| formula | case | functional | remark | e²qQ/h of ²⁷Al [MHz] | Voronoi spin population of the atom [electrons] |
|---|---|---|---|---|---|
| sapphire (aluminium oxide) | V_Al defect, charge 0, spin 3/2, about C3 symmetry, nucleus: Al with 6 O at 1.85 to 1.97 Å, 4.0 Å from the atom with the most spin, mean of 3 alike | PBEsol on HSE06 geometries | the ground state is unsure | 2.47 | 0.007 |